Computed values

[DFT (r2SCAN)] amorphous Ga-Zn mixed oxide with a molar Ga-to-Zn ratio of 1:1, O atom (bonded to 4 Zn; 3.21 Å from the defect) at an O vacancy (charge 0; the missing O was bonded to 1 Ga and 3 Zn; nearest metals Zn at 1.6 Å, Ga at 1.6 Å, Zn at 1.8 Å, Ga at 3.0 Å and Zn at 3.0 Å) (remark: such values missed their lab check; a learned potential made the glass): ¹⁷O quadrupole coupling C_Q (eQV_zz/h) = -2.25 MHz, ηQ = 0.59
[DFT (r2SCAN)] hafnium silicate (I4_1/amd, No. 141), Si_Hf-P_Si associate, ground-state structure at each charge state q (remark: not checked against measurements): relaxation volume ΔV_rel of the -1 charge state, Fermi energy at the valence band edge = 7.4 Å3, V_rel (q = -1, EF = CBM) = 3.5 Å3, strain derivative of the defect formation energy, dE_f/dε, for biaxial tension in the (001) plane, q = -1, EF at the VBM = -166 meV/%, dE_f/dε for uniaxial stress ∥ [100] (ε > 0 in tension, q = -1, EF = E_VBM, min. over orientations) = -83 meV/%, max. dE_f/dε over orientations (uniaxial stress ∥ [100], tensile ε > 0, q = -1, EF = E_VBM) = -74 meV/%
[LAK with a full core hole on r2SCAN geometries] amorphous InGaZnO_x (In/Ga/Zn molar ratio 5/1/6), O atom (neighbours Zn at 2.00 Å (which has 4 O), Zn at 2.02 Å (4 O), In at 2.20 Å (6 O), In at 2.50 Å (5 O)), no defects, quench #6, broadening = 1 eV, energy calibrated to expt. ZnO peak (remark: such values missed their lab check; a learned potential made the glass): O K-edge absorption onset at a cross section of 0.25 Mb = 531.51 eV, E_centroid (O K-edge XAS, 528–548 eV) = 537.92 eV, oxygen K-edge absorption peak energy (1st of 2 peaks) = 534.3 eV, energy position of oxygen K-edge XANES peak 2 of 2 = 545.3 eV
[LAK on r2SCAN geometries] amorphous In-Ga mixed oxide with a molar In-to-Ga ratio of 2:1, O atom (bonded to 3 In and 1 Ga; 3.11 Å from the defect) at interstitial H (charge -1; as H on metal; nearest metals In at 2.0 Å, In at 2.0 Å, Ga at 3.0 Å, Ga at 3.2 Å and In at 3.5 Å) (remark: such values missed their lab check; a learned potential made the glass; usually not the lowest form at this charge; includes a lasting rearrangement of the glass): ¹⁷O quadrupole coupling C_Q (eQV_zz/h) = 2.79 MHz
[rev-vdW-DF2//r2SCAN+rVV10] bare rutile SnO2(110), etch step *SnBr + HBr(g) → *SnBr-Br + H (on 1 O) (HBr splitting its H-Br bond; once the site has reacted with 1 HBr), 1.29 nm² cell (remark: not checked against measurements; sensitive to the slab's thickness): E_ads = E(surface + reactant) − E(surface) − E(reactant) = -0.34 eV
[HSE06 (partly with r2SCAN force constants) + T-matrix and Boltzmann transport] c-indium oxide, N_i defect, q = +3, n_def = 1 × 10²⁰ cm⁻³, no scattering by free carriers (remark: the same calculation in r2SCAN missed its lab check on dopants that give free carriers; the defect's scattering is probably a little low; rough, as an atom is too loosely held to be harmonic): average rate of phonon scattering by defects at 0.5 THz = 0.15 ns⁻¹, average rate of phonon scattering by defects at 1 THz = 2.3 ns⁻¹, average rate of phonon scattering by defects at 1.5 THz = 12 ns⁻¹, average rate of phonon scattering by defects at 2 THz = 45 ns⁻¹, average rate of phonon scattering by defects at 3 THz = 130 ns⁻¹, average rate of phonon scattering by defects at 4 THz = 120 ns⁻¹
[rev-vdW-DF2] bare Mo(110) surface, band of the rock of CH3 bonded to Al and Mo (the higher in wavenumber of 2 such; one mode per cell) at the reacting site after the step AlMe3 → AlMe2* + Me*, in-plane cell area of 1.1 nm² (remark: such values missed their lab check in r2SCAN+rVV10; the product may have lower forms): harm. freq. = 629 1/cm
[harmonic transition-state theory on rev-vdW-DF2] the reaction Si2H6* → 2 SiH3* on Si-terminated tetragonal MoSi2(112) precovered with 6.5 Br per nm², 1.24 nm² cell (remark: this method missed its lab check on clean surfaces' barriers; the surface itself rearranges; the layer has a lower arrangement that the search missed; DFT didn't follow the whole path): 200 °C forward rate constant, log10(k/s⁻¹) = -7.6, 300 °C forward rate constant, log10(k/s⁻¹) = -4.4, 400 °C forward rate constant, log10(k/s⁻¹) = -2.2
[optB88-vdW//rev-vdW-DF2] reaction Ir(cod)Cp(g) + 2 chd(g) → Ir(s) + 3 C6H6(g) + 7/2 C2H2(g) + 4 H2(g), chd: 1,3-cyclohexadiene, cod: 1,5-cyclooctadiene (remark: this method missed its lab check, putting depositions too far uphill): reaction energy from total electronic energies = 7.01 eV, ΔrG at 200 °C, pi = 1 bar for every gas = 0.59 eV, ΔrG at 300 °C, pi = 1 bar for every gas = -0.50 eV, ΔrG at 400 °C, pi = 1 bar for every gas = -1.61 eV
[r2SCAN+rVV10 with HSE06 band edges] 1T-hafnium disulfide, Bi_Hf defect, best-case growth conditions for incorporation, μ_Bi = -0.9 eV and μ_Hf = -5.1 eV with the elemental standard states as zero (remark: not checked against measurements): defect formation energy ΔHD,q (q = -1, EF = EV) = 1.60 eV, energy of defect formation with the Fermi level at the gap centre = 0.67 eV
[PBEsol on HSE06 geometries] 3C-silicon carbide, Co_Si defect, 3C polytype, charge 0, spin 1/2, about Cs symmetry, nucleus: Si with 4 C at 1.86 to 1.89 Å, 3.13 Å from the atom with the most spin (remark: another electronic state than HSE06's; the isotropic part lacks core polarization): ²⁹Si a_iso = -11.8 MHz, A_dip(²⁹Si) (A∥ = A_iso + 2A_dip) = -1.25 MHz
[r2SCAN+rVV10] amorphous carbon-doped silicon oxide (SiCOH) with a methyl/Si molar ratio of unity (represented by Si22C22O33H66), reaction Si-O + CH3OH → Si-OCH3 + H-O of one molecule with one Si-O bond, at the TS of a reactive Si–O bond of 1.63 Å, one chosen for a low product, attacked Si bound to 4 O, leaving O bound to 2 Si, angle 128° to the bond (remark: the glass is a bond-switching model): net Bader charge of the silicon atom under attack = 3.25 e, Bader charge on the leaving O atom = -1.55 e, Bader charge of the oxygen from the molecule = -1.30 e, QTAIM charge of the transferred H atom = 0.64 e
[r2SCAN ΔSCF on r2SCAN+rVV10 geometries] fluorinated wurtzite ZnO(10-10) with 11.9 F per nm², surface Zn atom (bonded to 2 F and O, and to N of the adsorbate; 0.2 Å below the adsorbate-free surface's top heavy atom) beside intact adsorbed aniline, 0.75 nm⁻² coverage (remark: its lab check passed, but had no case like this; the surface is metastable, as it has a lower form; a bond of the surface opens): EB(Zn 2p3/2) − EB(substrate Zn 2p3/2) = 0.74 eV, initial-state part of BE(Zn 2p3/2) − BE(substrate Zn 2p3/2) = 0.04 eV, final-state relaxation term in BE(Zn 2p3/2) − BE(substrate Zn 2p3/2) = 0.70 eV
[PBEsol ΔSCF on r2SCAN+rVV10 geometries] bare monoclinic HfO2(-111), C atom (bonded to 3 H and C; one of 2 alike) of intact adsorbed AlMe2(OiPr), coverage 0.76 per nm² (remark: not checked against measurements): C 1s CLS (zero at C attached to 3 H and C in gas-phase Me2AlOiPr) = -0.42 eV
[transition-state theory on rev-vdW-DF2 with r2SCAN+rVV10's prefactor] Pt adatom on graphene, biaxial tensile strain ε = 1.5%, single-adatom limit (remark: the same calculation in r2SCAN+rVV10 missed its lab check on barriers): adatom hop rate per path along the easy diffusion direction at 25 °C = 5.2e+09 s⁻¹, adatom hop rate per path along the easy diffusion direction at 100 °C = 1.7e+10 s⁻¹, adatom hop rate per path along the easy diffusion direction at 250 °C = 6.8e+10 s⁻¹
[LAK on r2SCAN geometries] amorphous InGaZnO_x (In/Ga/Zn molar ratio 1/2/1), Ga atom (bonded to 5 O; 3.42 Å from the defect) at interstitial H (charge +1; as a hydroxyl; nearest metals Ga at 2.3 Å, In at 2.6 Å, Ga at 2.8 Å, Ga at 2.8 Å and Ga at 2.9 Å) (remark: such values missed their lab check; a learned potential made the glass): ⁷¹Ga NMR quadrupolar coupling parameter C_Q = -15.4 MHz
[hybrid DFT (HSE06)] cubic yttrium oxide, Zn_Y defect, charge 0, spin 1/2, on the Y site with 6 O at a mean 2.28 Å, about C1 symmetry, nucleus: Y with 6 O at 2.25 to 2.29 Å, 2.26 Å from the atom with the most spin (remark: a lower, rearranged state exists; the isotropic part lacks core polarization): ⁸⁹Y HFC principal value (smallest in magnitude) = 7.88 MHz, intermediate-magnitude principal value of the ⁸⁹Y hyperfine tensor = 8.17 MHz, ⁸⁹Y HFC principal value (largest in magnitude) = 8.54 MHz
[hybrid DFT (HSE06)] ordered Hf0.5Zr0.5O2 (Pc, No. 7), Y_Zr-N_O associate, polar orthorhombic phase, Hf and Zr in alternate (001) planes, charge +1, spin 1/2, on the O site with 2 Hf and 1 Zr at a mean 2.11 Å, about C1 symmetry, nucleus: O with 2 Zr at 2.04 to 2.12 Å and 1 Hf at 2.20 Å, 2.61 Å from the atom with the most spin: oxygen-17 hyperfine interaction tensor eigenvalue closest to zero = -1.49 MHz, intermediate-magnitude principal value of the ¹⁷O hyperfine tensor = -1.72 MHz, ¹⁷O A-tensor eigenvalue of largest magnitude = -15.9 MHz, A_iso^core(¹⁷O) = 3.68 MHz
[HSE06 on r2SCAN geometries] amorphous InGaZnO_x (In/Ga/Zn molar ratio 1/3/2), Zn atom (neighbours O at 1.91, 2.01, 2.07 and 2.08 Å; nearest metal Ga at 3.08 Å; 2.51 Å from the defect) at interstitial H (charge +1; as a hydroxyl; nearest metals Zn at 2.5 Å, Zn at 2.5 Å, In at 2.6 Å, In at 2.7 Å and In at 2.8 Å) (remark: such values missed their lab check; a learned potential made the glass): ⁶⁷Zn quadrupole coupling C_Q (eQV_zz/h) = -17.9 MHz, ηQ = 0.72
[PW6B95-D3(BJ)//ωB97X-D3(BJ)] the gas-phase ligand exchange TiF4 + BBr3 → TiBrF3 + BBr2F (remark: not checked against measurements): ΔH‡(298 K) relative to separated reactants on the singlet surface = 18.3 kJ/mol
[hybrid DFT (HSE06)] hexagonal La2O3 (P-3m1), Fe on La's site, charge +3, spin 2, about C1 symmetry, nucleus: La with 7 O at 2.32 to 2.79 Å, 3.44 Å from the atom with the most spin (remark: hardly checked against measurements for such a metal; this charge is never the stable one; a lower, rearranged state exists; the isotropic part lacks core polarization): lanthanum-139 principal hyperfine constant closest to zero = 8.90 MHz, middle eigenvalue of the ¹³⁹La hyperfine interaction tensor (ordered by absolute value) = 9.38 MHz, principal ¹³⁹La hyperfine coupling of largest magnitude = 14.5 MHz
[r2SCAN+rVV10] bare Ru(0001) surface, band of the symmetric C-H stretch of CH3 bonded to Si (one mode per cell) at the reacting site after the step SiMe3* → SiMe2* + Me* (earlier: SiMe3(NMe2) dissociates at its bond to NMe2), in-plane cell area of 1.0 nm² (remark: not checked against measurements; the product may have lower forms): absolute IR intensity A per cell (E-field perpendicular to the surface) = 6.9 km/mol
[DFT (r2SCAN)] a-In-Zn-O (In:Zn = 2:1) containing an O_i defect, site where it relaxes to a peroxide ion in the 0 charge state, one O coordinated to In at 2.11 and 2.23 Å, the other to Zn at 1.97 Å and In at 2.20 Å, Fermi level at the CBM, relative to ½O2 (remark: a learned potential made the glass; not checked against measurements, and a related check on crystals missed; one site in one model; includes a lasting rearrangement of the glass): charged-state formation energy (q = -2) = -0.70 eV
[DFT (r2SCAN)] amorphous In-Ga mixed oxide with a molar In-to-Ga ratio of 1:5, Ga atom (bonded to 4 O at 1.81 to 1.98 Å), defect-free quenched configuration #3 (remark: such values missed their lab check; a learned potential made the glass): ⁷¹Ga NMR quadrupolar coupling parameter C_Q = -24.5 MHz, ηQ = 0.80
[rev-vdW-DF2] reaction Rh(acac)(cod)* + H* → Rh(cod)* + Hacac* on Rh(111) precovered with 5.1 H per nm², 1.57 nm² cell, Hacac: acetylacetone (enol), acac: acetylacetonate, cod: 1,5-cyclooctadiene (remark: a lower path, on which other bonds change too, may exist): Rh-O separation at the saddle point for the dissociating bond = 2.40 Å, O···H distance in the TS geometry (bond making) = 1.34 Å, ν‡ (magnitude of the imaginary frequency, fixed slab) = 1139 1/cm, net Bader charge of the adsorbate at the transition state = -0.02 e, ZPVE correction to the forward barrier height = -0.10 eV
[ωB97X-D3(BJ)] gas-phase oxidative-addition pathway from Rh(CH2CHCH2)(CO) + HBr to RhH(CH2CHCH2)Br(CO): Hirshfeld stockholder charge of the first reactant's rhodium atom = 0.19 e, length of the reacting Br–H bond in the second reactant = 1.42 Å, Mayer bond order (MBO) of the reactive Br–H bond in the second reactant = 0.99, Hirshfeld charge on Br in the second reactant = -0.10 e
[DD-RSH-CAM] luzonite Ga0.75Al0.25As (P-43m, No. 215), Ca_Ga defect, ordered phase of the alloy (remark: this method missed its lab check): acceptor level (0/1-) above Ev = 0.26 eV, acceptor level (0/1-) below Ec = 1.63 eV
[rev-vdW-DF2] bare Nb(110), ordered monolayer of the phosphonic acid C8H19O3P (R-PO(OH)2 → RPO3H* + ½ H2, R = octyl), 5.21 molecules per nm², 2 per cell: number of gauche dihedrals in the tail chains = 0 per cell, avg. no. of bonds to substrate = 3.5 per molecule, average O–Nb bond length (molecule–surface) = 2.34 Å
[LAK on r2SCAN geometries] amorphous InGaZnO4 (cooled at 3 K/ps), Ga atom (with a share of the trapped electrons; neighbours O at 1.94, 1.98, 2.07 and 2.25 Å; nearest metal Zn at 2.53 Å; 1.91 Å from the defect) at an O vacancy holding one H (charge -1; as H on metal; the missing O was bonded to 1 In, 1 Ga and 2 Zn; nearest metals Zn at 1.3 Å, Ga at 1.9 Å, Zn at 1.9 Å, In at 2.6 Å and Ga at 3.2 Å) (remark: such values missed their lab check; a learned potential made the glass; it may ionize in a larger cell; metals trap two of the electrons, and in HSE06 such forms are almost never as stable as charge +1): ⁷¹Ga NMR quadrupolar coupling parameter C_Q = -20.2 MHz, ηQ = 0.51
[HISS] O vacancy near the amorphous ZrO2/amorphous SiO2 interface, at a depth of 4.1 Å in amorphous SiO2 from interface 2, 2-fold coordinated by Si, EF = E_VBM of a-ZrO2, relative to molecular O2 (remark: one site in one model; not checked against measurements): ΔHf (q = +1) = 4.16 eV, ΔHf (q = 0) = 5.98 eV
[optB88-vdW//rev-vdW-DF2] reaction SiHCl3* → SiHCl2* + Cl* on Co/Si-terminated CoSi(100) precovered with 8.5 Cl per nm², in-plane cell area 1.17 nm² (remark: the same calculation in rev-vdW-DF2 missed its lab check on clean surfaces' barriers; the saddle has no imaginary mode on a rigid slab; the layer rearranges into a higher form than its reference, and a lower one may exist; it binds differently on the clean surface): change in transition-state energy from the clean surface, with both energies relative to the gas = 3.63 eV
[G0W0@ωB97X-D3(BJ)//ωB97X-D3(BJ)] gaseous GeMe(NH2)3, name: triamino(methyl)germane (remark: not checked against measurements): EB of occupied level 12 (numbered from the HOMO, degenerate levels grouped) = 22.5 eV, EB of occupied level 13 (numbered from the HOMO, degenerate levels grouped) = 26.0 eV, EB of occupied level 14 (numbered from the HOMO, degenerate levels grouped) = 26.8 eV